{"formula": "freestanding (111)-oriented ZrO2 thin film 8 cation layers thick, cut from the ferroelectric orthorhombic Pca2_1 phase", "case": "polar direction c, 46 Å² surface cell with 1 F⁻ attached to the positive face and 1 O exchanged for F on the negative face", "xc": "r2SCAN+rVV10", "remark": "not checked against measurements", "mean d(M–F_2c) at the P⁻ surface [angstrom]": 2.19, "avg. F Bader charge (bound to 2 cations, negative polar face) [e]": -0.79, "mean d(M–O_2c) at the P⁻ surface [angstrom]": 2.00, "avg. O Bader charge (bound to 2 cations, negative polar face) [e]": -1.27, "mean d(M–O_3c) at the P⁻ surface [angstrom]": 2.16, "avg. O Bader charge (bound to 3 cations, negative polar face) [e]": -1.33}
{"formula": "freestanding (101)-oriented HfO2 thin film 8 cation layers thick, cut from the ferroelectric orthorhombic Pca2_1 phase", "case": "1×2 slab, polar c axis, 1 added F⁻ at the positive face and as many F on O sites at the negative face per 73 Å² cell", "xc": "r2SCAN+rVV10", "remark": "not checked against measurements", "mean M–(μ_2-F) bond distance on the face with positive bound charge [angstrom]": 2.20, "average Bader charge of 2-fold coordinated F on the positive polar surface [e]": -0.76, "mean M–(μ_2-O) bond distance on the face with positive bound charge [angstrom]": 1.99, "average Bader charge of 2-fold coordinated O on the positive polar surface [e]": -1.25, "mean M–(μ_3-O) bond distance on the face with positive bound charge [angstrom]": 2.12, "average Bader charge of 3-fold coordinated O on the positive polar surface [e]": -1.32}
{"formula": "freestanding (011)-oriented Hf0.5Zr0.5O2 thin film 8 cation layers thick, cut from the ferroelectric orthorhombic Pca2_1 phase", "case": "polar axis c, Hf and Zr in alternate planes, with 1 × (O replaced by N on the positive face and O replaced by F on the negative face) per 37 Å² cell", "xc": "r2SCAN+rVV10", "remark": "not checked against measurements", "mean d(M–F_2c) at the P⁻ surface [angstrom]": 2.20, "avg. F Bader charge (bound to 2 cations, negative polar face) [e]": -0.79, "mean d(M–O_2c) at the P⁻ surface [angstrom]": 2.03, "avg. O Bader charge (bound to 2 cations, negative polar face) [e]": -1.27, "mean d(M–O_3c) at the P⁻ surface [angstrom]": 2.11, "avg. O Bader charge (bound to 3 cations, negative polar face) [e]": -1.31}